orthorhombic bismuth fluoride by r2SCAN => B/G ratio 1.84, P-wave velocity V_P 3.66 km s⁻¹, transverse wave speed c_T 2.05 km s⁻¹, v_m 2.28 km s⁻¹, Θ_D 283 K, κ_L,min 0.75 W m-1 K-1
TaNb5Ru6 (Immm) by r2SCAN => reflectance at a wavelength of 450 nm 60 %, reflectance at a wavelength of 550 nm 59 %, reflectance at a wavelength of 633 nm 59 %, reflectance at a wavelength of 650 nm 59 %
SrCa2Zn3 (P4/mmm) by r2SCAN => reflectance at a wavelength of 450 nm 59 %, reflectance at a wavelength of 550 nm 57 %, reflectance at a wavelength of 633 nm 57 %, reflectance at a wavelength of 650 nm 55 %
RhSi4As4 (P1) by r2SCAN => minimum rhodium–silicon bond distance d_min 2.32 Å, minimum silicon–arsenic bond distance d_min 2.34 Å